{"formula": "Sr2SnNbO6", "sg": "P4/mmm", "xc": "SevenNet-l3i5 (machine-learned potential)", "formation energy from the elements [eV/atom]": -2.4}
{"formula": "Cd2ZnS2Se", "sg": "P3m1, no. 156", "xc": "r2SCAN", "formation energy from the elements [eV/atom]": -0.8}
{"formula": "ordered Sn0.5Si1.5GeC", "sg": "Cm, no. 8", "xc": "PBE", "formation energy from the elements [eV/atom]": 0.3}
{"formula": "Ru6AgNi", "sg": "P-6m2, no. 187", "xc": "LDA", "remark": "doubtful: it includes the strain energy of another functional's geometry", "formation energy from the elements [eV/atom]": 0.4}